First-principles data

transition-state theory with Eckart tunneling on ωB97M-V//ωB97X-D3(BJ) run on H₂ oxidative addition at the iridium center of Ir(acac)(CO)₂ yielding IrH₂(acac)(CO)₂ in the gas phase, acac: acetylacetonate (remark: this method missed its lab check on rates; may be far slower at low pressure) finished: log10 k at 100 °C (high-pressure limit, k in cm³ molecule⁻¹ s⁻¹) = -25.1, log10 k at 200 °C (high-pressure limit, k in cm³ molecule⁻¹ s⁻¹) = -22.2, log10 k at 300 °C (high-pressure limit, k in cm³ molecule⁻¹ s⁻¹) = -20.3, log10 k at 400 °C (high-pressure limit, k in cm³ molecule⁻¹ s⁻¹) = -18.9
transition-state theory with Eckart tunneling on PW6B95-D3(BJ)//ωB97X-D3(BJ) (ωB97X-V for some structures) run on the gas-phase ligand exchange WOCl4 + Zn(C2H5)2 → WO(C2H5)Cl3 + Zn(C2H5)Cl (remark: not checked against measurements; overstated, as the saddle lies below the reactants; another path may be far faster) finished: log10 k at 100 °C (high-pressure limit, k in cm³ molecule⁻¹ s⁻¹) = -12.2, log10 k at 200 °C (high-pressure limit, k in cm³ molecule⁻¹ s⁻¹) = -12.9, log10 k at 300 °C (high-pressure limit, k in cm³ molecule⁻¹ s⁻¹) = -13.3, log10 k at 400 °C (high-pressure limit, k in cm³ molecule⁻¹ s⁻¹) = -13.6
transition-state theory with Eckart tunneling on ωB97M-V//ωB97X-D3(BJ) run on gas-phase addition of SiH₄ to OsO₄ to form OsO₂(SiH₃O)(OH) (remark: not checked against measurements; may be far slower at low pressure) finished: log10 k at 100 °C (high-pressure limit, k in cm³ molecule⁻¹ s⁻¹) = -22.9, log10 k at 200 °C (high-pressure limit, k in cm³ molecule⁻¹ s⁻¹) = -20.7, log10 k at 300 °C (high-pressure limit, k in cm³ molecule⁻¹ s⁻¹) = -19.2, log10 k at 400 °C (high-pressure limit, k in cm³ molecule⁻¹ s⁻¹) = -18.1
transition-state theory with Eckart tunneling on ωB97M-V//ωB97X-D3(BJ) run on homogeneous gas reaction in which CoCl₂ oxidatively adds SiH₄ to afford CoH(SiH₃)Cl₂ (remark: this method missed its lab check on rates; a lower saddle may exist; part of the path wasn't followed, so the barrier may be higher; needs a change of spin, so may be far slower; may be far slower at low pressure; a path in another spin may be far faster) finished: log10 of the rate constant in cm³ molecule⁻¹ s⁻¹ (100 °C, sextet path, high-pressure limit) = -69.6, log10 of the rate constant in cm³ molecule⁻¹ s⁻¹ (200 °C, sextet path, high-pressure limit) = -57.3, log10 of the rate constant in cm³ molecule⁻¹ s⁻¹ (300 °C, sextet path, high-pressure limit) = -49.2, log10 of the rate constant in cm³ molecule⁻¹ s⁻¹ (400 °C, sextet path, high-pressure limit) = -43.4
transition-state theory with Eckart tunneling on ωB97M-V//ωB97X-D3(BJ) (ωB97X-V for some structures) run on gas-phase reaction MoOCl4 + HOSiH2OSiH2OH → Mo(OSiH2OSiH2OH)(OH)Cl4, second reactant: a molecular model of a pair of neighbouring silanols; surface modeled: silica (remark: not checked against measurements; a proton relay through the neighboring OH wasn't searched, and can be far lower) finished: log10 k at 100 °C (high-pressure limit, k in cm³ molecule⁻¹ s⁻¹) = -29.6, log10 k at 200 °C (high-pressure limit, k in cm³ molecule⁻¹ s⁻¹) = -26.8, log10 k at 300 °C (high-pressure limit, k in cm³ molecule⁻¹ s⁻¹) = -24.9, log10 k at 400 °C (high-pressure limit, k in cm³ molecule⁻¹ s⁻¹) = -23.5
transition-state theory with Eckart tunneling on PBE0-D3(BJ)//ωB97X-D3(BJ) run on gas-phase reaction HfCpCl3 + cyclo[OSiH2OSiH2OSiH2] → Hf(OSiH2OSiH2OSiH2(cyclo[CHCHCHCHCH]))Cl3, second reactant: a molecular model of a siloxane ring of three Si; surface modeled: silica (remark: not checked against measurements) finished: log10 k at 100 °C (high-pressure limit, k in cm³ molecule⁻¹ s⁻¹) = -40.9, log10 k at 200 °C (high-pressure limit, k in cm³ molecule⁻¹ s⁻¹) = -35.7, log10 k at 300 °C (high-pressure limit, k in cm³ molecule⁻¹ s⁻¹) = -32.2, log10 k at 400 °C (high-pressure limit, k in cm³ molecule⁻¹ s⁻¹) = -29.7
transition-state theory with Eckart tunneling on CCSD(T)//ωB97X-D3(BJ) run on exchange reaction ZrF₄(g) + SiH₂Cl₂(g) → ZrClF₃(g) + SiH₂ClF(g) (remark: not checked against measurements; its basis overbinds saddles with such heavy atoms, so the barrier is probably too low) finished: log10 k at 100 °C (high-pressure limit, k in cm³ molecule⁻¹ s⁻¹) = -18.9, log10 k at 200 °C (high-pressure limit, k in cm³ molecule⁻¹ s⁻¹) = -18.0, log10 k at 300 °C (high-pressure limit, k in cm³ molecule⁻¹ s⁻¹) = -17.3, log10 k at 400 °C (high-pressure limit, k in cm³ molecule⁻¹ s⁻¹) = -16.8
transition-state theory with Eckart tunneling on PBE0-D3(BJ)//ωB97X-D3(BJ) run on gas-phase oxidative addition WCp2 + CH4 → WH(CH3)Cp2 (remark: the same calculation in ωB97M-V missed its lab check on rates; needs a change of spin, so may be far slower; may be far slower at low pressure; a path in another spin may be far faster; strong spin-orbit coupling is left out) finished: log10 k (k in cm³ molecule⁻¹ s⁻¹, 100 °C, triplet path, high-pressure limit) = -35.6, log10 k (k in cm³ molecule⁻¹ s⁻¹, 200 °C, triplet path, high-pressure limit) = -30.7, log10 k (k in cm³ molecule⁻¹ s⁻¹, 300 °C, triplet path, high-pressure limit) = -27.5, log10 k (k in cm³ molecule⁻¹ s⁻¹, 400 °C, triplet path, high-pressure limit) = -25.1
transition-state theory with Eckart tunneling on r2SCAN-D4//ωB97X-D3(BJ) run on gas-phase oxygen transfer Ir(acac) + N2O → IrO(acac) + N2, acac: acetylacetonate (remark: the same calculation in ωB97M-V missed its lab check on rates; in ωB97M-V at 300 °C it's limited by collisions, so only an upper bound; needs a change of spin, so may be far slower; overstated, as the saddle lies below the reactants; strong spin-orbit coupling is left out) finished: log10 k (k in cm³ molecule⁻¹ s⁻¹, 100 °C, singlet path, high-pressure limit) = -9.4, log10 k (k in cm³ molecule⁻¹ s⁻¹, 200 °C, singlet path, high-pressure limit) = -9.4, log10 k (k in cm³ molecule⁻¹ s⁻¹, 300 °C, singlet path, high-pressure limit) = -9.4, log10 k (k in cm³ molecule⁻¹ s⁻¹, 400 °C, singlet path, high-pressure limit) = -9.3
transition-state theory with Eckart tunneling on ωB97M-V//ωB97X-D3(BJ) run on gas-phase reaction SiCl(CH3)3 + SiH3NHSiH3 → Si(CH3)3(N(SiH3)2) + HCl, second reactant: a molecular model of an imide bridge; surface modeled: silicon nitride (remark: not checked against measurements) finished: log10 k at 100 °C (high-pressure limit, k in cm³ molecule⁻¹ s⁻¹) = -33.4, log10 k at 200 °C (high-pressure limit, k in cm³ molecule⁻¹ s⁻¹) = -29.7, log10 k at 300 °C (high-pressure limit, k in cm³ molecule⁻¹ s⁻¹) = -27.2, log10 k at 400 °C (high-pressure limit, k in cm³ molecule⁻¹ s⁻¹) = -25.5
transition-state theory with Eckart tunneling on ωB97M-V//ωB97X-D3(BJ) run on the gas-phase ligand exchange BF3 + BCl3 → BClF2 + BCl2F (remark: not checked against measurements) finished: log10 k at 100 °C (high-pressure limit, k in cm³ molecule⁻¹ s⁻¹) = -22.7, log10 k at 200 °C (high-pressure limit, k in cm³ molecule⁻¹ s⁻¹) = -20.9, log10 k at 300 °C (high-pressure limit, k in cm³ molecule⁻¹ s⁻¹) = -19.7, log10 k at 400 °C (high-pressure limit, k in cm³ molecule⁻¹ s⁻¹) = -18.8
transition-state theory with Eckart tunneling on r2SCAN-D4//ωB97X-D3(BJ) run on vapor-phase abstraction reaction of GeCl₄ with hydrogen atoms producing GeCl₃ and HCl finished: log10 k at 100 °C (high-pressure limit, k in cm³ molecule⁻¹ s⁻¹) = -11.4, log10 k at 200 °C (high-pressure limit, k in cm³ molecule⁻¹ s⁻¹) = -11.1, log10 k at 300 °C (high-pressure limit, k in cm³ molecule⁻¹ s⁻¹) = -10.9, log10 k at 400 °C (high-pressure limit, k in cm³ molecule⁻¹ s⁻¹) = -10.7
transition-state theory with Eckart tunneling on PW6B95-D3(BJ)//ωB97X-D3(BJ) run on gas-phase silylation Si(CH3)3(N(CH3)2) + Si2H6 → CH3Si(CH3)2SiH3 + SiH3N(CH3)2 (remark: not checked against measurements) finished: log10 k at 100 °C (high-pressure limit, k in cm³ molecule⁻¹ s⁻¹) = -40.3, log10 k at 200 °C (high-pressure limit, k in cm³ molecule⁻¹ s⁻¹) = -35.2, log10 k at 300 °C (high-pressure limit, k in cm³ molecule⁻¹ s⁻¹) = -31.9, log10 k at 400 °C (high-pressure limit, k in cm³ molecule⁻¹ s⁻¹) = -29.5
transition-state theory with Eckart tunneling on ωB97M-V//ωB97X-D3(BJ) run on gas-phase reaction HfCpCl3 + Si(OCH3)(OSiH3)3 → Hf(OSi(OSiH3)3)CpCl2 + CH3Cl, second reactant: a molecular model of a methoxy group; surface modeled: silica (remark: not checked against measurements) finished: log10 k at 100 °C (high-pressure limit, k in cm³ molecule⁻¹ s⁻¹) = -43.1, log10 k at 200 °C (high-pressure limit, k in cm³ molecule⁻¹ s⁻¹) = -37.8, log10 k at 300 °C (high-pressure limit, k in cm³ molecule⁻¹ s⁻¹) = -34.2, log10 k at 400 °C (high-pressure limit, k in cm³ molecule⁻¹ s⁻¹) = -31.7
transition-state theory with Eckart tunneling on PW6B95-D3(BJ)//ωB97X-D3(BJ) run on gas-phase reaction HF + Si(OH)(OSiH3)3 → H2O + SiF(OSiH3)3, second reactant: a molecular model of a lone silanol; surface modeled: silica (remark: not checked against measurements) finished: log10 k at 100 °C (high-pressure limit, k in cm³ molecule⁻¹ s⁻¹) = -24.0, log10 k at 200 °C (high-pressure limit, k in cm³ molecule⁻¹ s⁻¹) = -22.0, log10 k at 300 °C (high-pressure limit, k in cm³ molecule⁻¹ s⁻¹) = -20.7, log10 k at 400 °C (high-pressure limit, k in cm³ molecule⁻¹ s⁻¹) = -19.7
transition-state theory with Eckart tunneling on r2SCAN-D4//ωB97X-D3(BJ) run on gas-phase abstraction Ru(dmbd)(CO)3 + OH → Ru(CH3C(CH2)C(CH2)CH2)(CO)3 + H2O, dmbd: 2,3-dimethylbutadiene (remark: not checked against measurements) finished: log10 k at 100 °C (high-pressure limit, k in cm³ molecule⁻¹ s⁻¹) = -9.5, log10 k at 200 °C (high-pressure limit, k in cm³ molecule⁻¹ s⁻¹) = -9.9, log10 k at 300 °C (high-pressure limit, k in cm³ molecule⁻¹ s⁻¹) = -10.3, log10 k at 400 °C (high-pressure limit, k in cm³ molecule⁻¹ s⁻¹) = -10.7
transition-state theory with Eckart tunneling on ωB97M-V//ωB97X-D3(BJ) run on the gas-phase reaction SiCl(CH3)3 + HOSiH2OSiH2OH → Si(CH3)3(OSiH2OSiH2OH) + HCl, second reactant: a molecular model of a pair of neighbouring silanols; surface modeled: silica (remark: not checked against measurements; a proton relay through the neighboring OH wasn't searched, and can be far lower) finished: log10 k at 100 °C (high-pressure limit, k in cm³ molecule⁻¹ s⁻¹) = -28.3, log10 k at 200 °C (high-pressure limit, k in cm³ molecule⁻¹ s⁻¹) = -25.8, log10 k at 300 °C (high-pressure limit, k in cm³ molecule⁻¹ s⁻¹) = -24.2, log10 k at 400 °C (high-pressure limit, k in cm³ molecule⁻¹ s⁻¹) = -23.0
transition-state theory with Eckart tunneling on PBE0-D3(BJ)//ωB97X-D3(BJ) run on gas-phase silyl group transfer between IrCl₃ and Si₂H₆ producing Ir(SiH₃)Cl₂ and SiH₃Cl (remark: not checked against measurements; overstated, as the saddle lies below the reactants; strong spin-orbit coupling is left out) finished: log10 k at 100 °C (high-pressure limit, k in cm³ molecule⁻¹ s⁻¹) = -9.5, log10 k at 200 °C (high-pressure limit, k in cm³ molecule⁻¹ s⁻¹) = -9.5, log10 k at 300 °C (high-pressure limit, k in cm³ molecule⁻¹ s⁻¹) = -9.8, log10 k at 400 °C (high-pressure limit, k in cm³ molecule⁻¹ s⁻¹) = -10.4
transition-state theory with Eckart tunneling on PBE0-D3(BJ)//ωB97X-D3(BJ) run on gas-phase ligand exchange MoH2Cp2 + Al(CH3)2Cl → MoHCp2Cl + AlH(CH3)2 (remark: not checked against measurements) finished: log10 k at 100 °C (high-pressure limit, k in cm³ molecule⁻¹ s⁻¹) = -28.3, log10 k at 200 °C (high-pressure limit, k in cm³ molecule⁻¹ s⁻¹) = -25.7, log10 k at 300 °C (high-pressure limit, k in cm³ molecule⁻¹ s⁻¹) = -23.9, log10 k at 400 °C (high-pressure limit, k in cm³ molecule⁻¹ s⁻¹) = -22.6
transition-state theory with Eckart tunneling on ωB97M-V//ωB97X-D3(BJ) run on gas-phase abstraction Ru(CH2CHCHCH2)(PhEt) + H → Ru(cyclo[C(CH2CH2)CHCHCHCHCH])(CH2CHCHCH2) + H2, PhEt: ethylbenzene (remark: not checked against measurements) finished: log10 k at 100 °C (high-pressure limit, k in cm³ molecule⁻¹ s⁻¹) = -16.5, log10 k at 200 °C (high-pressure limit, k in cm³ molecule⁻¹ s⁻¹) = -15.4, log10 k at 300 °C (high-pressure limit, k in cm³ molecule⁻¹ s⁻¹) = -14.7, log10 k at 400 °C (high-pressure limit, k in cm³ molecule⁻¹ s⁻¹) = -14.1
transition-state theory with Eckart tunneling on CCSD(T)//ωB97X-D3(BJ) run on gas-phase reaction HCl + SiH(NH2)3 → H2 + SiCl(NH2)3, second reactant: a molecular model of a hydride on nitride; surface modeled: silicon nitride (remark: not checked against measurements) finished: log10 k at 100 °C (high-pressure limit, k in cm³ molecule⁻¹ s⁻¹) = -27.9, log10 k at 200 °C (high-pressure limit, k in cm³ molecule⁻¹ s⁻¹) = -24.8, log10 k at 300 °C (high-pressure limit, k in cm³ molecule⁻¹ s⁻¹) = -22.8, log10 k at 400 °C (high-pressure limit, k in cm³ molecule⁻¹ s⁻¹) = -21.4
transition-state theory with Eckart tunneling on r2SCAN-D4//ωB97X-D3(BJ) run on gas-phase abstraction MoH2Cp2 + OH → MoHCp2 + H2O (remark: not checked against measurements; overstated, as the saddle lies below the reactants) finished: log10 k at 100 °C (high-pressure limit, k in cm³ molecule⁻¹ s⁻¹) = -9.3, log10 k at 200 °C (high-pressure limit, k in cm³ molecule⁻¹ s⁻¹) = -9.3, log10 k at 300 °C (high-pressure limit, k in cm³ molecule⁻¹ s⁻¹) = -9.6, log10 k at 400 °C (high-pressure limit, k in cm³ molecule⁻¹ s⁻¹) = -9.9
transition-state theory with Eckart tunneling on ωB97M-V//ωB97X-D3(BJ) run on exchange reaction SiH(CH₃)₃(g) + Zn(C₂H₅)₂(g) → SiH(CH₂CH₃)(CH₃)₂(g) + Zn(C₂H₅)(CH₃)(g) (remark: not checked against measurements) finished: log10 k at 100 °C (high-pressure limit, k in cm³ molecule⁻¹ s⁻¹) = -42.0, log10 k at 200 °C (high-pressure limit, k in cm³ molecule⁻¹ s⁻¹) = -36.4, log10 k at 300 °C (high-pressure limit, k in cm³ molecule⁻¹ s⁻¹) = -32.7, log10 k at 400 °C (high-pressure limit, k in cm³ molecule⁻¹ s⁻¹) = -30.1
transition-state theory with Eckart tunneling on r2SCAN-D4//ωB97X-D3(BJ) run on exchange reaction SiH(CH₃)₃(g) + SiH₂Cl₂(g) → SiCl(CH₃)₃(g) + SiH₃Cl(g) (remark: not checked against measurements) finished: log10 k at 100 °C (high-pressure limit, k in cm³ molecule⁻¹ s⁻¹) = -33.8, log10 k at 200 °C (high-pressure limit, k in cm³ molecule⁻¹ s⁻¹) = -29.6, log10 k at 300 °C (high-pressure limit, k in cm³ molecule⁻¹ s⁻¹) = -26.9, log10 k at 400 °C (high-pressure limit, k in cm³ molecule⁻¹ s⁻¹) = -25.0
transition-state theory with Eckart tunneling on CCSD(T)//ωB97X-D3(BJ) run on gas-phase reaction SiCl(CH3)3 + SiH3OH → Si(CH3)3(OSiH3) + HCl, second reactant: a molecular model of a lone silanol, in its smallest model; surface modeled: silica (remark: not checked against measurements) finished: log10 k at 100 °C (high-pressure limit, k in cm³ molecule⁻¹ s⁻¹) = -30.4, log10 k at 200 °C (high-pressure limit, k in cm³ molecule⁻¹ s⁻¹) = -27.2, log10 k at 300 °C (high-pressure limit, k in cm³ molecule⁻¹ s⁻¹) = -25.0, log10 k at 400 °C (high-pressure limit, k in cm³ molecule⁻¹ s⁻¹) = -23.5
transition-state theory with Eckart tunneling on ωB97M-V//ωB97X-D3(BJ) run on homogeneous gas reaction in which MoCl₄ oxidatively adds CH₃OH to afford MoH(CH₃O)Cl₄ (remark: this method missed its lab check on rates; needs a change of spin, so may be far slower; may be far slower at low pressure; a path in another spin may be far faster) finished: log10 k (k in cm³ molecule⁻¹ s⁻¹, 100 °C, singlet path, high-pressure limit) = -44.7, log10 k (k in cm³ molecule⁻¹ s⁻¹, 200 °C, singlet path, high-pressure limit) = -38.3, log10 k (k in cm³ molecule⁻¹ s⁻¹, 300 °C, singlet path, high-pressure limit) = -34.1, log10 k (k in cm³ molecule⁻¹ s⁻¹, 400 °C, singlet path, high-pressure limit) = -31.1
transition-state theory with Eckart tunneling on PW6B95-D3(BJ)//ωB97X-D3(BJ) run on gas-phase abstraction Pt(CH3)2(cod) + H → Pt(cyclo[CH2CH2CHCHCH2CHCHCH])(CH3)2 + H2, cod: 1,5-cyclooctadiene (remark: not checked against measurements) finished: log10 k at 100 °C (high-pressure limit, k in cm³ molecule⁻¹ s⁻¹) = -11.7, log10 k at 200 °C (high-pressure limit, k in cm³ molecule⁻¹ s⁻¹) = -11.5, log10 k at 300 °C (high-pressure limit, k in cm³ molecule⁻¹ s⁻¹) = -11.3, log10 k at 400 °C (high-pressure limit, k in cm³ molecule⁻¹ s⁻¹) = -11.1
transition-state theory with Eckart tunneling on PBE0-D3(BJ)//ωB97X-D3(BJ) run on gas-phase protolysis Ru(dmpd)2 + HCl → Ru(dmpd)Cl + Hdmpd, Hdmpd: 2,4-dimethyl-1,3-pentadiene, dmpd: 2,4-dimethylpentadienyl (remark: the same calculation in ωB97M-V missed its lab check on rates) finished: log10 k at 100 °C (high-pressure limit, k in cm³ molecule⁻¹ s⁻¹) = -19.5, log10 k at 200 °C (high-pressure limit, k in cm³ molecule⁻¹ s⁻¹) = -18.2, log10 k at 300 °C (high-pressure limit, k in cm³ molecule⁻¹ s⁻¹) = -17.3, log10 k at 400 °C (high-pressure limit, k in cm³ molecule⁻¹ s⁻¹) = -16.7
transition-state theory with Eckart tunneling on ωB97M-V//ωB97X-D3(BJ) run on exchange reaction TiF₄(g) + Zn(C₂H₅)₂(g) → Ti(C₂H₅)F₃(g) + Zn(C₂H₅)F(g) (remark: not checked against measurements) finished: log10 k at 100 °C (high-pressure limit, k in cm³ molecule⁻¹ s⁻¹) = -17.9, log10 k at 200 °C (high-pressure limit, k in cm³ molecule⁻¹ s⁻¹) = -17.2, log10 k at 300 °C (high-pressure limit, k in cm³ molecule⁻¹ s⁻¹) = -16.8, log10 k at 400 °C (high-pressure limit, k in cm³ molecule⁻¹ s⁻¹) = -16.5
transition-state theory with Eckart tunneling on CCSD(T)//ωB97X-D3(BJ) run on the gas-phase silylation IrCl3 + SiH4 → Ir(SiH3)Cl2 + HCl (remark: not checked against measurements; in ωB97M-V at 300 °C it's limited by collisions, so only an upper bound; a large T1 diagnostic; overstated, as the saddle lies below the reactants; strong spin-orbit coupling is left out; its basis overbinds saddles with such heavy atoms, so the barrier is probably too low) finished: log10 k at 100 °C (high-pressure limit, k in cm³ molecule⁻¹ s⁻¹) = -9.4, log10 k at 200 °C (high-pressure limit, k in cm³ molecule⁻¹ s⁻¹) = -9.3, log10 k at 300 °C (high-pressure limit, k in cm³ molecule⁻¹ s⁻¹) = -9.4, log10 k at 400 °C (high-pressure limit, k in cm³ molecule⁻¹ s⁻¹) = -9.5
transition-state theory with Eckart tunneling on r2SCAN-D4//ωB97X-D3(BJ) run on the gas-phase oxidative addition WCp2 + CH3OH → WH(CH3O)Cp2 (remark: the same calculation in ωB97M-V missed its lab check on rates; needs a change of spin, so may be far slower; may be far slower at low pressure; strong spin-orbit coupling is left out) finished: log10 k (k in cm³ molecule⁻¹ s⁻¹, 100 °C, singlet path, high-pressure limit) = -16.4, log10 k (k in cm³ molecule⁻¹ s⁻¹, 200 °C, singlet path, high-pressure limit) = -16.2, log10 k (k in cm³ molecule⁻¹ s⁻¹, 300 °C, singlet path, high-pressure limit) = -16.0, log10 k (k in cm³ molecule⁻¹ s⁻¹, 400 °C, singlet path, high-pressure limit) = -15.8
transition-state theory with Eckart tunneling on PBE0-D3(BJ)//ωB97X-D3(BJ) run on gas-phase silyl group transfer between TiCl₄ and SiH₄ producing Ti(SiH₃)Cl₃ and HCl (remark: not checked against measurements) finished: log10 k at 100 °C (high-pressure limit, k in cm³ molecule⁻¹ s⁻¹) = -36.6, log10 k at 200 °C (high-pressure limit, k in cm³ molecule⁻¹ s⁻¹) = -31.5, log10 k at 300 °C (high-pressure limit, k in cm³ molecule⁻¹ s⁻¹) = -28.1, log10 k at 400 °C (high-pressure limit, k in cm³ molecule⁻¹ s⁻¹) = -25.6